Task: estimate the r2SCAN result for hexagonal bismuth(III) phosphate (P3_121, trigonal).
Answer: shear modulus μ 42 GPa and modulus of elasticity in tension 104 GPa

Task: estimate the r²SCAN+rVV10 result for Th3CdAs2 (Cmcm).
Answer: shear modulus μ 38.9 GPa and modulus of elasticity in tension 103 GPa

Task: estimate the r2SCAN result for PtPdMn (Pmmm, orthorhombic).
Answer: shear modulus μ 75 GPa and modulus of elasticity in tension 198 GPa

Q: What does r2SCAN give for AlNiNa2O4 (Imma, orthorhombic)?
A: The shear modulus μ is 105 GPa and the modulus of elasticity in tension is 256 GPa.